First-principles data

r²SCAN predicts that the (010) surface plane of Al2Zn4AgLiO8 in Pc has an E_vac − E_VBM of 5.75 eV. PBEsol predicts that the (01-11) surface plane of NiY2 in P3m1 (spin polarization neglected) has a surface formation energy of 1.11 J/m2. r²SCAN gives Tl2Zr2Sc2C3 in P-3m1 a ΔE_f of -0.73 eV atom⁻¹. r²SCAN predicts that W3TaTi5 in P31m has a ΔE_f of 0.00 eV atom⁻¹. r²SCAN gives Mo3CaLi4O12 in P2/c a magnetization M of 0.00 μB/atom. r²SCAN predicts that Ga3Ta2Zr3C in P63/mcm has an incompressibility of 159 GPa. r²SCAN gives CaV2O6·4H2O in P-1 a ΔE_f of -1.80 eV atom⁻¹. r2SCAN+rVV10 predicts that Bi8Mo4O23(O2) in P1 has a theoretical band gap E_g of 1.97 eV.